Relaxed structures from a DFT study of Be on Al's site at the threading edge (a-type) dislocation in AlN (P63mc)

They can include metastable forms and reference structures, such as a clean host or a free molecule. Learned potentials proposed many of the starting structures, and made any amorphous part.

The defect in the perfect supercell (Al335BeN336, charge -1), relaxed in r2SCAN:
672
Lattice="17.088 -18.8346 0 20.1949 18.8346 0 0 0 9.9566" pbc="T T T"
Be 17.088 -17.041 0.004
N 17.088 -17.041 1.828
N 15.531 -14.349 1.876
N 18.645 -14.349 1.876
N 21.749 -14.35 1.881
N 10.874 -11.659 1.883
N 13.982 -11.66 1.881
N 17.088 -11.661 1.88
N 20.194 -11.66 1.882
N 23.302 -11.659 1.884
N 9.321 -8.969 1.885
N 12.428 -8.969 1.884
N 15.535 -8.97 1.883
N 18.641 -8.97 1.883
N 21.748 -8.97 1.884
N 24.855 -8.969 1.885
N 7.767 -6.278 1.885
N 10.874 -6.278 1.885
N 13.981 -6.279 1.885
N 17.088 -6.279 1.885
N 20.194 -6.279 1.885
N 23.301 -6.279 1.885
N 26.409 -6.278 1.885
N 29.516 -6.278 1.885
N 6.213 -3.587 1.883
N 9.32 -3.587 1.885
N 12.427 -3.588 1.885
N 15.534 -3.588 1.886
N 18.641 -3.588 1.886
N 21.748 -3.588 1.886
N 24.855 -3.588 1.886
N 27.962 -3.587 1.885
N 31.069 -3.587 1.883
N 1.552 -0.9 1.876
N 4.659 -0.896 1.88
N 7.766 -0.897 1.883
N 10.874 -0.897 1.885
N 13.981 -0.897 1.886
N 17.088 -0.897 1.886
N 20.195 -0.897 1.886
N 23.302 -0.897 1.886
N 26.409 -0.897 1.885
N 29.516 -0.897 1.883
N 32.623 -0.896 1.88
N 35.731 -0.9 1.876
N 3.109 1.797 1.876
N 6.213 1.794 1.882
N 9.32 1.793 1.884
N 12.427 1.793 1.886
N 15.534 1.793 1.886
N 18.641 1.793 1.887
N 21.748 1.793 1.886
N 24.856 1.793 1.886
N 27.963 1.793 1.884
N 31.07 1.794 1.882
N 34.173 1.797 1.876
N 7.767 4.484 1.884
N 10.874 4.484 1.885
N 13.981 4.484 1.886
N 17.088 4.484 1.886
N 20.195 4.484 1.886
N 23.302 4.484 1.886
N 26.409 4.484 1.885
N 29.515 4.484 1.883
N 32.621 4.485 1.881
N 9.321 7.175 1.885
N 12.427 7.175 1.886
N 15.534 7.175 1.886
N 18.641 7.175 1.886
N 21.748 7.175 1.886
N 24.855 7.175 1.885
N 27.962 7.175 1.885
N 10.874 9.866 1.885
N 13.981 9.866 1.885
N 17.088 9.866 1.885
N 20.195 9.866 1.885
N 23.302 9.866 1.885
N 26.409 9.866 1.885
N 15.535 12.557 1.884
N 18.641 12.556 1.884
N 21.748 12.556 1.883
N 24.855 12.557 1.884
N 17.088 15.248 1.881
N 20.195 15.246 1.881
N 23.301 15.248 1.881
Al 17.088 -15.279 2.425
Al 1.526 0.913 2.425
Al 35.757 0.913 2.425
Al 13.989 -15.252 2.465
Al 20.186 -15.252 2.465
Al 12.432 -12.561 2.47
Al 15.537 -12.57 2.466
Al 18.638 -12.57 2.466
Al 21.744 -12.561 2.47
Al 10.876 -9.868 2.473
Al 13.983 -9.872 2.472
Al 17.087 -9.874 2.471
Al 20.192 -9.873 2.472
Al 23.3 -9.869 2.473
Al 26.408 -9.866 2.474
Al 9.32 -7.175 2.474
Al 12.428 -7.178 2.474
Al 15.534 -7.18 2.473
Al 18.64 -7.18 2.474
Al 21.747 -7.179 2.474
Al 24.855 -7.176 2.474
Al 27.963 -7.174 2.474
Al 4.656 -4.479 2.471
Al 7.764 -4.482 2.473
Al 10.872 -4.485 2.474
Al 13.98 -4.487 2.474
Al 17.087 -4.488 2.475
Al 20.195 -4.487 2.475
Al 23.302 -4.486 2.475
Al 26.411 -4.484 2.474
Al 29.519 -4.482 2.473
Al 3.097 -1.785 2.466
Al 6.206 -1.79 2.471
Al 9.316 -1.793 2.473
Al 12.425 -1.794 2.474
Al 15.533 -1.795 2.475
Al 18.641 -1.795 2.475
Al 21.749 -1.795 2.475
Al 24.858 -1.794 2.475
Al 27.967 -1.792 2.474
Al 31.077 -1.789 2.471
Al 34.186 -1.784 2.466
Al 4.647 0.901 2.466
Al 7.76 0.898 2.472
Al 10.87 0.897 2.474
Al 13.979 0.896 2.475
Al 17.087 0.896 2.475
Al 20.195 0.896 2.476
Al 23.304 0.897 2.475
Al 26.413 0.897 2.474
Al 29.523 0.898 2.472
Al 32.636 0.901 2.466
Al 6.207 3.586 2.47
Al 9.316 3.587 2.473
Al 12.425 3.587 2.475
Al 15.533 3.587 2.475
Al 18.641 3.588 2.476
Al 21.749 3.588 2.475
Al 24.858 3.588 2.475
Al 27.966 3.587 2.473
Al 31.075 3.586 2.47
Al 7.764 6.276 2.473
Al 10.872 6.278 2.474
Al 13.98 6.279 2.475
Al 17.088 6.279 2.475
Al 20.195 6.279 2.475
Al 23.303 6.279 2.475
Al 26.411 6.278 2.474
Al 29.519 6.277 2.473
Al 12.428 8.97 2.475
Al 15.535 8.971 2.475
Al 18.642 8.971 2.474
Al 21.749 8.971 2.474
Al 24.855 8.97 2.474
Al 27.963 8.969 2.474
Al 13.983 11.662 2.474
Al 17.089 11.664 2.473
Al 20.195 11.664 2.473
Al 23.301 11.663 2.473
Al 26.407 11.662 2.473
Al 15.539 14.356 2.472
Al 18.643 14.357 2.47
Al 21.747 14.357 2.47
Al 20.195 17.051 2.465
N 17.088 -15.247 4.344
N 1.553 0.897 4.343
N 35.73 0.897 4.343
N 13.981 -15.247 4.367
N 20.194 -15.247 4.367
N 12.427 -12.556 4.37
N 15.535 -12.558 4.368
N 18.641 -12.558 4.368
N 21.748 -12.556 4.371
N 10.874 -9.866 4.373
N 13.981 -9.867 4.372
N 17.088 -9.867 4.371
N 20.195 -9.867 4.372
N 23.302 -9.866 4.373
N 26.409 -9.866 4.374
N 9.32 -7.175 4.374
N 12.427 -7.176 4.374
N 15.534 -7.176 4.374
N 18.641 -7.176 4.374
N 21.748 -7.176 4.374
N 24.856 -7.175 4.375
N 27.963 -7.175 4.375
N 4.659 -4.483 4.372
N 7.766 -4.484 4.373
N 10.873 -4.485 4.374
N 13.98 -4.485 4.375
N 17.088 -4.485 4.375
N 20.195 -4.485 4.375
N 23.302 -4.485 4.375
N 26.409 -4.484 4.375
N 29.517 -4.484 4.374
N 3.105 -1.793 4.368
N 6.212 -1.793 4.371
N 9.32 -1.793 4.373
N 12.427 -1.794 4.375
N 15.534 -1.794 4.375
N 18.641 -1.794 4.375
N 21.749 -1.794 4.375
N 24.856 -1.794 4.375
N 27.963 -1.793 4.374
N 31.07 -1.793 4.371
N 34.177 -1.793 4.368
N 4.659 0.898 4.368
N 7.766 0.897 4.372
N 10.873 0.897 4.374
N 13.98 0.897 4.375
N 17.088 0.897 4.376
N 20.195 0.897 4.376
N 23.302 0.897 4.375
N 26.409 0.897 4.374
N 29.517 0.898 4.372
N 32.624 0.898 4.368
N 6.214 3.588 4.371
N 9.32 3.588 4.373
N 12.427 3.587 4.375
N 15.534 3.587 4.375
N 18.641 3.587 4.376
N 21.748 3.587 4.375
N 24.855 3.588 4.375
N 27.962 3.588 4.373
N 31.069 3.588 4.371
N 7.767 6.278 4.373
N 10.874 6.278 4.375
N 13.981 6.278 4.375
N 17.088 6.278 4.375
N 20.195 6.278 4.375
N 23.302 6.278 4.375
N 26.408 6.278 4.374
N 29.515 6.279 4.373
N 12.428 8.969 4.375
N 15.535 8.969 4.375
N 18.641 8.969 4.375
N 21.748 8.969 4.374
N 24.855 8.969 4.374
N 27.961 8.969 4.374
N 13.982 11.66 4.374
N 17.088 11.66 4.373
N 20.195 11.659 4.373
N 23.301 11.66 4.373
N 26.408 11.66 4.374
N 15.536 14.351 4.372
N 18.642 14.35 4.371
N 21.748 14.35 4.37
N 20.195 17.041 4.367
Al 17.088 -17.041 4.937
Al 15.546 -14.361 4.954
Al 18.63 -14.362 4.954
Al 21.74 -14.355 4.958
Al 10.878 -11.662 4.961
Al 13.986 -11.667 4.96
Al 17.088 -11.668 4.959
Al 20.189 -11.667 4.96
Al 23.297 -11.663 4.962
Al 9.322 -8.97 4.963
Al 12.43 -8.973 4.962
Al 15.535 -8.975 4.962
Al 18.64 -8.975 4.962
Al 21.746 -8.973 4.963
Al 24.853 -8.971 4.963
Al 7.766 -6.277 4.963
Al 10.874 -6.28 4.963
Al 13.981 -6.281 4.963
Al 17.087 -6.282 4.963
Al 20.194 -6.282 4.963
Al 23.301 -6.28 4.964
Al 26.409 -6.278 4.964
Al 29.517 -6.276 4.963
Al 6.21 -3.584 4.961
Al 9.318 -3.587 4.963
Al 12.426 -3.589 4.964
Al 15.534 -3.59 4.964
Al 18.641 -3.59 4.964
Al 21.748 -3.589 4.964
Al 24.856 -3.588 4.964
Al 27.965 -3.586 4.963
Al 31.073 -3.584 4.962
Al 1.549 -0.881 4.954
Al 4.653 -0.893 4.959
Al 7.762 -0.896 4.962
Al 10.871 -0.897 4.963
Al 13.979 -0.898 4.964
Al 17.087 -0.898 4.965
Al 20.195 -0.898 4.965
Al 23.303 -0.897 4.964
Al 26.412 -0.897 4.963
Al 29.521 -0.895 4.962
Al 32.63 -0.892 4.959
Al 35.734 -0.881 4.954
Al 3.091 1.789 4.954
Al 6.204 1.793 4.96
Al 9.315 1.793 4.963
Al 12.425 1.793 4.964
Al 15.533 1.793 4.965
Al 18.641 1.793 4.965
Al 21.749 1.793 4.965
Al 24.858 1.794 4.964
Al 27.967 1.794 4.963
Al 31.078 1.793 4.96
Al 34.192 1.79 4.954
Al 7.762 4.482 4.962
Al 10.871 4.484 4.963
Al 13.979 4.484 4.964
Al 17.087 4.485 4.965
Al 20.195 4.485 4.965
Al 23.303 4.485 4.964
Al 26.412 4.484 4.963
Al 29.521 4.483 4.962
Al 32.631 4.48 4.958
Al 9.318 7.174 4.963
Al 12.426 7.176 4.964
Al 15.534 7.176 4.964
Al 18.642 7.177 4.964
Al 21.749 7.177 4.964
Al 24.857 7.176 4.964
Al 27.965 7.175 4.963
Al 10.874 9.866 4.964
Al 13.981 9.868 4.964
Al 17.088 9.869 4.963
Al 20.195 9.869 4.963
Al 23.302 9.869 4.963
Al 26.409 9.867 4.963
Al 15.537 12.561 4.963
Al 18.642 12.562 4.962
Al 21.748 12.562 4.962
Al 24.853 12.561 4.962
Al 17.092 15.256 4.96
Al 20.195 15.257 4.958
Al 23.298 15.255 4.96
N 17.088 -17.041 6.826
N 15.541 -14.357 6.855
N 18.635 -14.357 6.855
N 21.747 -14.351 6.857
N 10.875 -11.66 6.861
N 13.983 -11.663 6.86
N 17.088 -11.662 6.858
N 20.192 -11.663 6.86
N 23.301 -11.66 6.862
N 9.321 -8.969 6.863
N 12.429 -8.97 6.862
N 15.535 -8.97 6.862
N 18.641 -8.97 6.862
N 21.747 -8.97 6.863
N 24.855 -8.969 6.863
N 7.767 -6.278 6.863
N 10.874 -6.279 6.863
N 13.981 -6.279 6.863
N 17.088 -6.279 6.863
N 20.194 -6.279 6.864
N 23.301 -6.279 6.864
N 26.409 -6.278 6.864
N 29.516 -6.277 6.863
N 6.213 -3.586 6.862
N 9.32 -3.588 6.863
N 12.427 -3.588 6.864
N 15.534 -3.588 6.864
N 18.641 -3.588 6.864
N 21.748 -3.588 6.864
N 24.855 -3.588 6.864
N 27.963 -3.587 6.863
N 31.07 -3.586 6.862
N 1.551 -0.888 6.855
N 4.658 -0.896 6.858
N 7.766 -0.897 6.862
N 10.873 -0.897 6.863
N 13.981 -0.897 6.864
N 17.088 -0.897 6.865
N 20.195 -0.897 6.865
N 23.302 -0.897 6.864
N 26.409 -0.897 6.864
N 29.517 -0.897 6.862
N 32.624 -0.896 6.858
N 35.732 -0.888 6.855
N 3.098 1.792 6.855
N 6.21 1.793 6.86
N 9.319 1.793 6.863
N 12.427 1.793 6.864
N 15.534 1.793 6.865
N 18.641 1.793 6.865
N 21.749 1.793 6.865
N 24.856 1.793 6.864
N 27.964 1.793 6.863
N 31.073 1.793 6.86
N 34.185 1.792 6.855
N 7.766 4.484 6.862
N 10.873 4.484 6.864
N 13.981 4.484 6.864
N 17.088 4.484 6.865
N 20.195 4.484 6.865
N 23.302 4.484 6.864
N 26.409 4.484 6.863
N 29.516 4.484 6.862
N 32.623 4.484 6.857
N 9.32 7.175 6.863
N 12.427 7.175 6.864
N 15.534 7.175 6.864
N 18.641 7.175 6.864
N 21.748 7.175 6.864
N 24.855 7.175 6.864
N 27.962 7.175 6.863
N 10.874 9.866 6.864
N 13.981 9.867 6.864
N 17.088 9.866 6.864
N 20.195 9.866 6.863
N 23.302 9.866 6.863
N 26.409 9.867 6.863
N 15.535 12.558 6.863
N 18.641 12.557 6.862
N 21.748 12.557 6.862
N 24.855 12.558 6.862
N 20.195 15.248 6.857
N 17.089 15.251 6.86
N 23.3 15.251 6.86
Al 13.991 -15.253 7.447
Al 20.185 -15.253 7.447
Al 12.432 -12.562 7.45
Al 21.743 -12.562 7.45
Al 6.206 3.586 7.45
Al 31.077 3.586 7.45
Al 18.644 14.358 7.45
Al 21.746 14.358 7.45
Al 20.195 17.052 7.447
Al 17.088 -15.279 7.486
Al 15.539 -12.573 7.451
Al 18.636 -12.573 7.451
Al 10.876 -9.869 7.451
Al 13.983 -9.874 7.451
Al 17.087 -9.876 7.451
Al 20.192 -9.874 7.451
Al 23.299 -9.869 7.452
Al 26.407 -9.867 7.452
Al 9.32 -7.175 7.452
Al 12.428 -7.179 7.452
Al 15.534 -7.181 7.452
Al 18.64 -7.181 7.452
Al 21.747 -7.179 7.452
Al 24.855 -7.176 7.453
Al 27.963 -7.174 7.453
Al 4.655 -4.478 7.451
Al 7.763 -4.482 7.452
Al 10.872 -4.485 7.452
Al 13.98 -4.487 7.453
Al 17.087 -4.488 7.453
Al 20.195 -4.487 7.453
Al 23.302 -4.486 7.453
Al 26.411 -4.484 7.453
Al 29.52 -4.481 7.452
Al 3.095 -1.781 7.45
Al 6.205 -1.789 7.451
Al 9.316 -1.793 7.452
Al 12.425 -1.794 7.453
Al 15.533 -1.795 7.454
Al 18.641 -1.796 7.454
Al 21.749 -1.795 7.454
Al 24.858 -1.794 7.453
Al 27.967 -1.792 7.452
Al 31.078 -1.789 7.451
Al 34.188 -1.781 7.451
Al 1.525 0.913 7.486
Al 4.643 0.901 7.451
Al 7.758 0.898 7.451
Al 10.869 0.897 7.452
Al 13.979 0.896 7.453
Al 17.087 0.896 7.454
Al 20.195 0.896 7.454
Al 23.304 0.897 7.454
Al 26.413 0.897 7.453
Al 29.524 0.899 7.451
Al 32.639 0.901 7.451
Al 35.757 0.913 7.486
Al 9.316 3.587 7.452
Al 12.425 3.587 7.453
Al 15.533 3.588 7.454
Al 18.641 3.588 7.454
Al 21.749 3.588 7.454
Al 24.858 3.588 7.453
Al 27.967 3.587 7.452
Al 7.763 6.276 7.452
Al 10.872 6.278 7.453
Al 13.98 6.279 7.453
Al 17.088 6.279 7.454
Al 20.195 6.279 7.453
Al 23.303 6.279 7.453
Al 26.411 6.278 7.452
Al 29.519 6.277 7.451
Al 12.428 8.97 7.453
Al 15.535 8.971 7.453
Al 18.642 8.972 7.453
Al 21.749 8.971 7.453
Al 24.855 8.971 7.452
Al 27.963 8.969 7.452
Al 13.983 11.663 7.452
Al 17.09 11.664 7.452
Al 20.195 11.664 7.451
Al 23.301 11.664 7.452
Al 26.407 11.662 7.452
Al 15.54 14.357 7.451
N 13.978 -15.245 9.342
N 20.198 -15.245 9.342
N 12.426 -12.557 9.349
N 15.536 -12.569 9.348
N 18.64 -12.569 9.348
N 21.749 -12.557 9.349
N 3.097 -1.786 9.348
N 34.186 -1.786 9.348
N 4.648 0.902 9.348
N 32.634 0.902 9.348
N 6.214 3.589 9.349
N 31.069 3.589 9.349
N 18.642 14.35 9.349
N 21.747 14.35 9.349
N 20.195 17.038 9.342
N 17.088 -15.301 9.364
N 10.873 -9.866 9.351
N 13.981 -9.87 9.351
N 17.088 -9.871 9.35
N 20.194 -9.87 9.351
N 23.302 -9.866 9.352
N 26.409 -9.865 9.353
N 9.319 -7.175 9.352
N 12.427 -7.177 9.352
N 15.534 -7.178 9.352
N 18.641 -7.178 9.352
N 21.748 -7.177 9.353
N 24.856 -7.175 9.353
N 27.963 -7.174 9.353
N 4.656 -4.481 9.351
N 7.765 -4.483 9.352
N 10.873 -4.485 9.352
N 13.98 -4.485 9.353
N 17.088 -4.486 9.353
N 20.195 -4.486 9.353
N 23.302 -4.485 9.353
N 26.41 -4.484 9.353
N 29.518 -4.483 9.352
N 6.209 -1.791 9.35
N 9.318 -1.793 9.352
N 12.426 -1.794 9.353
N 15.534 -1.794 9.354
N 18.641 -1.795 9.354
N 21.749 -1.794 9.354
N 24.856 -1.794 9.353
N 27.964 -1.793 9.352
N 31.074 -1.791 9.35
N 1.507 0.924 9.364
N 7.763 0.898 9.351
N 10.872 0.897 9.353
N 13.98 0.897 9.354
N 17.088 0.896 9.354
N 20.195 0.896 9.354
N 23.302 0.897 9.354
N 26.41 0.897 9.353
N 29.52 0.898 9.351
N 35.776 0.924 9.364
N 9.32 3.588 9.352
N 12.427 3.587 9.353
N 15.534 3.587 9.354
N 18.641 3.587 9.354
N 21.748 3.587 9.354
N 24.855 3.588 9.353
N 27.962 3.588 9.352
N 7.768 6.278 9.351
N 10.874 6.278 9.353
N 13.981 6.278 9.353
N 17.088 6.278 9.354
N 20.195 6.278 9.354
N 23.302 6.278 9.353
N 26.408 6.278 9.352
N 29.515 6.279 9.351
N 12.428 8.97 9.353
N 15.535 8.969 9.353
N 18.641 8.969 9.353
N 21.748 8.969 9.353
N 24.855 8.969 9.352
N 27.961 8.97 9.352
N 13.982 11.661 9.352
N 17.088 11.66 9.352
N 20.195 11.659 9.351
N 23.301 11.66 9.351
N 26.407 11.661 9.352
N 15.538 14.353 9.351
Al 15.561 -14.392 9.93
Al 18.614 -14.393 9.93
Al 21.737 -14.357 9.937
Al 10.878 -11.663 9.94
Al 13.989 -11.674 9.937
Al 17.088 -11.677 9.936
Al 20.186 -11.674 9.938
Al 23.297 -11.663 9.94
Al 9.322 -8.97 9.941
Al 12.43 -8.974 9.94
Al 15.536 -8.977 9.94
Al 18.639 -8.977 9.94
Al 21.745 -8.975 9.941
Al 24.853 -8.971 9.941
Al 7.765 -6.276 9.941
Al 10.874 -6.28 9.941
Al 13.981 -6.282 9.941
Al 17.087 -6.283 9.941
Al 20.194 -6.282 9.942
Al 23.301 -6.281 9.942
Al 26.409 -6.278 9.942
Al 29.518 -6.275 9.941
Al 6.208 -3.582 9.939
Al 9.317 -3.587 9.941
Al 12.426 -3.589 9.942
Al 15.534 -3.59 9.942
Al 18.641 -3.59 9.942
Al 21.748 -3.59 9.942
Al 24.857 -3.588 9.942
Al 27.966 -3.586 9.941
Al 31.075 -3.582 9.94
Al 1.53 -0.852 9.93
Al 4.645 -0.888 9.936
Al 7.759 -0.895 9.94
Al 10.87 -0.897 9.941
Al 13.979 -0.898 9.942
Al 17.087 -0.898 9.943
Al 20.195 -0.898 9.943
Al 23.303 -0.898 9.943
Al 26.413 -0.896 9.942
Al 29.524 -0.894 9.94
Al 32.638 -0.888 9.936
Al 35.753 -0.852 9.93
Al 3.057 1.792 9.93
Al 6.197 1.793 9.938
Al 9.313 1.793 9.941
Al 12.424 1.793 9.942
Al 15.533 1.793 9.943
Al 18.641 1.793 9.943
Al 21.75 1.793 9.943
Al 24.859 1.794 9.942
Al 27.969 1.794 9.941
Al 31.086 1.794 9.938
Al 34.226 1.792 9.93
Al 7.761 4.482 9.94
Al 10.871 4.484 9.942
Al 13.979 4.484 9.943
Al 17.087 4.485 9.943
Al 20.195 4.485 9.943
Al 23.303 4.485 9.942
Al 26.412 4.484 9.941
Al 29.521 4.483 9.94
Al 32.633 4.479 9.937
Al 9.318 7.174 9.941
Al 12.426 7.176 9.942
Al 15.534 7.176 9.942
Al 18.642 7.177 9.942
Al 21.749 7.177 9.942
Al 24.857 7.176 9.942
Al 27.964 7.175 9.941
Al 10.874 9.866 9.942
Al 13.982 9.868 9.942
Al 17.089 9.869 9.942
Al 20.195 9.869 9.941
Al 23.302 9.869 9.941
Al 26.409 9.868 9.941
Al 15.538 12.563 9.941
Al 18.643 12.563 9.94
Al 21.748 12.563 9.94
Al 24.852 12.562 9.94
Al 17.096 15.262 9.938
Al 20.195 15.26 9.937
Al 23.294 15.262 9.937
